Calculated properties

Task: estimate the scalar-relativistic r²SCAN result for an isolated pair of neutral Co and Ba atoms (lowest electronic state found, spin-unrestricted).
Answer: ⟨S^2⟩ at 1.3 Å separation 0.75, ⟨S^2⟩ at 1.4 Å separation 0.75, ⟨S^2⟩ at 1.5 Å separation 0.75, ⟨S^2⟩ at 1.6 Å separation 0.75, ⟨S^2⟩ at 1.8 Å separation 0.76 and ⟨S^2⟩ at 2 Å separation 0.90

Q: What does PBEsol on HSE06 geometries give for Fe$_\text{i}$ in Si-I (charge +1, spin 3/2, about C3v symmetry, nucleus: Si with 4 Si at 2.35 to 2.39 Å and 1 Fe at 2.78 Å, 2.78 Å from the atom with the most spin, mean of 3 alike)?
A: The integrated spin magnetization in the atom's Voronoi volume is -0.004 electrons.

Task: estimate the HSE06 result for Fe$_\text{i}$ in β-Ga$_{2}$O$_{3}$ (space group No. 12) (in the lowest form on its migration path) (remark: a rival form or path lies close; the supercell may bias an open shell's anisotropy; not checked against measurements).
Answer: lowest eigenvalue of the elastic dipole tensor in charge state +3, with the Fermi level at the VBM (positive for lattice expansion) 14.3 eV, middle eigenvalue of the elastic dipole tensor, charge state +3, E$_{F}$ at the valence band maximum (positive for lattice expansion) 20.3 eV and P$_{max}$(q = +3, E$_{F}$ = E$_{VBM}$), largest eigenvalue of the elastic dipole tensor (positive = expansion) 22.2 eV

Q: What does PBE0-D3(BJ)//ωB97X-D3(BJ) give for gaseous Rh(MeCp)(C4H6) (name: (butadiene)(methylcyclopentadienyl)rhodium) (remark: not checked against measurements)?
A: The vertical ionization energy is 7.08 eV and the IP_ad is 6.60 eV.

Q: What does HSE06-D3(BJ)//r²SCAN+rVV10 give for the reaction O-H* + RuO4 → O-RuO3(OH)* on hydroxylated α-cristobalite SiO$_{2}$(101) (4.9 single silanols/nm²) (1.63 nm² cell) (remark: not checked against measurements; its electronic state is in doubt)?
A: The reaction energy before product desorption, relative to the separated reactants is 0.62 eV.

Task: estimate the rev-vdW-DF2 result for Al(C$_{2}$H$_{5}$)$_{3}$Cl on Al/Sc-terminated Al$_{3}$Sc(111).
Answer: Al–Cl bond length in the adsorbate 2.64 Å

Q: What does scalar-relativistic r²SCAN give for a two-atom system of uncharged S and Tc in free space (lowest electronic state found, classical scattering by the repulsive part of the potential, S striking Tc at rest, by laboratory energy) (remark: not checked against measurements)?
A: The S$_{n}$(E = 133 eV) is 184 eV Å², the S$_{n}$(E = 398 eV) is 345 eV Å², the S$_{n}$(E = 1327 eV) is 587 eV Å² and the S$_{n}$(E = 3982 eV) is 850 eV Å².

Task: estimate the LC-ωPBE-D3(BJ)/SMD//B3LYP-D4 with no outer waters result for the aqueous conversion of [Y(NH3)(H2O)7]³⁺ (square antiprismatic, singlet) to [Y(NH3)(H2O)8]³⁺ (tricapped trigonal prismatic, singlet) (balanced by liquid water) (remark: not checked against measurements).
Answer: standard Gibbs free energy change at 25 °C 23.4 kJ mol⁻¹

Q: What does harmonic transition-state theory on optB88-vdW//rev-vdW-DF2 give for the reaction WOI4* → WI4* + O* on Si-terminated tetragonal WSi2(112) (remark: the same calculation in rev-vdW-DF2 missed its lab check on barriers; the surface itself rearranges; only an estimate, as no saddle converged)?
A: The log10 k$_{fwd}$ (s⁻¹) at 200 °C is 4.5, the log10 k$_{fwd}$ (s⁻¹) at 300 °C is 5.9, the log10 k$_{fwd}$ (s⁻¹) at 400 °C is 6.9, the log10 of the reverse rate constant in s⁻¹ at 300 °C, per site at unit coverages is 4.1 and the log10 of the fraction of gas-phase collisions with the surface that lead to reaction at 300 °C is 0.0.

Q: What does r2SCAN give for Ge (Fd-3m) with B on 3.12% of the Ge sites (1.4×10²¹ cm⁻³) (periodic array of neutral dopants, at the undoped r2SCAN lattice, conduction band edge taken at L) (remark: the same calculation in HSE06 missed its lab check)?
A: The SOC-induced change in optical effective mass (undoped host, rigid bands, same hole concentration) is 9 %.

Task: estimate the HSE06 ΔSCF on r²SCAN geometries result for interstitial H in wurtzite BeO (space group P63mc) (charge -1, atom: O with 4 Be at 1.58 to 1.68 Å, 2.0 Å from the defect) (remark: such values missed their lab check).
Answer: ΔBE(O 1s) vs. defect-free bulk -1.15 eV

Q: What does PBEsol + transition-state theory with r²SCAN vibrations give for Nb vacancy in NbSi2 (space group P6222) (remark: the same calculation in r2SCAN missed its lab check on diffusion in compounds; a lower path may exist)?
A: The base-10 logarithm of the c-axis defect diffusivity in cm²/s at 300 °C is -42.1.

Task: estimate the r²SCAN on r²SCAN+rVV10 geometries result for the reaction B-N + HF → B-F + H-N of one molecule with one B-N bond in amorphous SiBCN with 8 at.% H (Si$_{28}$B$_{24}$N$_{54}$C$_{8}$H$_{10}$ model) (at one 1.43 Å bond picked as typical, with the attacked B bonded to 3 N, and the leaving N to 3 B at angles of 111° and 123° to the bond) (remark: barely checked against measurements; the glass is a bond-switching model; this glass's gap and easiest reactions may be those of defects; probably about 0.2 eV too low, to judge by coupled cluster on molecules; the attacked bond doesn't fully break).
Answer: energy of the transition state with respect to the separated reactants (free molecule and glass) 0.78 eV and activation barrier ΔE‡ referenced to the molecule's most stable precursor state at the bond 1.48 eV

Q: What does r²SCAN with half a core hole give for an O atom (neighbours Ga at 1.88 Å (which has 4 O), Zn at 2.02 Å (4 O), Zn at 2.03 Å (5 O), Zn at 2.05 Å (4 O)) in amorphous indium gallium zinc oxide with an atomic ratio of In:Ga:Zn = 1:3:6 (defect-free, quenched sample 2, 1 eV broadening, energy scale calibrated to ZnO's measured peak) (remark: not checked against measurements; a learned potential made the glass)?
A: The O K-edge absorption cross section at the 1st of 2 peaks is 1.28 Mb and the peak absorption cross section at the oxygen K edge (2nd peak out of 2) is 0.64 Mb.

Q: What does r²SCAN+rVV10 + spin-orbit coupling give for Si substituting for W in free-standing monolayer 2H-WSe$_{2}$ (remark: such values missed their lab check)?
A: The E(2−/−) - E$_{VBM}$ is 1.59 eV, the E$_{CBM}$ - E(2−/−) is -0.18 eV and the ε(-1/-2) vs. vacuum is -3.50 eV.

Q: What does B3LYP-D4/C-PCM give for the second transition state in the aqueous cleavage of the Zn-O bond of Zn(OH)(H2O)2-OZn(OH)(H2O)2 (a cluster model of an oxide of In, Ga, Zn or Sn, such as IGZO or ITO) by Cl⁻ (3 further explicit waters, etchant at 1 mol/L, a path on which the metal first binds the new group; at this point: Zn-O breaks and H transfer)?
A: The distance between the central Zn and the leaving O is 2.824 Å and the magnitude of the unstable-mode frequency is 77 1/cm.